Computed values

r²SCAN run on amorphous Ga-Zn mixed oxide with a molar Ga-to-Zn ratio of 2:1, Ga atom (bonded to 4 O at 1.82 to 1.88 Å), defect-free, quenched sample 5 (remark: such values missed their lab check; a learned potential made the glass) finished: C_Q (e²qQ/h) of ⁷¹Ga = -23.3 MHz, quadrupolar asymmetry parameter η_Q = 0.03
HSE06 on r2SCAN geometries run on amorphous Ga-Zn mixed oxide with a molar Ga-to-Zn ratio of 5:1, Ga atom (bonded to 4 O at 1.83 to 1.88 Å), defect-free, quenched sample 3 (remark: such values missed their lab check; a learned potential made the glass) finished: C_Q (e²qQ/h) of ⁷¹Ga = 12.1 MHz
r²SCAN run on a-In–Ga–Zn–O with cation ratio In:Ga:Zn = 1:4:1, Ga atom (bonded to 4 O; 3.34 Å from the defect) at an O vacancy with one H 2.6 Å away (charge -1; as H on metal; the missing O was bonded to 1 In and 2 Ga; the metals nearest to the vacant site are Ga at 1.4 Å, In at 1.9 Å, Ga at 2.1 Å, Zn at 3.1 Å and Ga at 3.4 Å) (remark: such values missed their lab check; a learned potential made the glass; metals trap two of the electrons, and in HSE06 such forms are almost never as stable as charge +1) finished: C_Q (e²qQ/h) of ⁷¹Ga = -15.9 MHz, quadrupolar asymmetry parameter η_Q = 0.85
HSE06 on r2SCAN geometries run on amorphous In-Ga mixed oxide with a molar In-to-Ga ratio of 1:5, Ga atom (bonded to 5 O; to 4 O without the defect; 3.56 Å from the defect) at an O vacancy (charge +2; the missing O was bonded to 1 In and 2 Ga; nearest metals In at 2.3 Å, Ga at 2.5 Å, Ga at 2.9 Å, Ga at 3.1 Å and Ga at 3.3 Å) (remark: such values missed their lab check; a learned potential made the glass; includes a lasting rearrangement of the glass) finished: C_Q (e²qQ/h) of ⁷¹Ga = 18.1 MHz
LAK on r2SCAN geometries run on amorphous Ga-Zn mixed oxide with a molar Ga-to-Zn ratio of 1:1, Ga atom (bonded to 4 O; 1.79 Å from the defect) at an O vacancy (charge +2; the missing O was bonded to 2 Ga and 1 Zn; nearest metals Ga at 1.8 Å, Zn at 2.5 Å, Ga at 2.6 Å, Ga at 2.7 Å and Ga at 3.4 Å) (remark: such values missed their lab check; a learned potential made the glass; includes a lasting rearrangement of the glass) finished: C_Q (e²qQ/h) of ⁷¹Ga = 24.0 MHz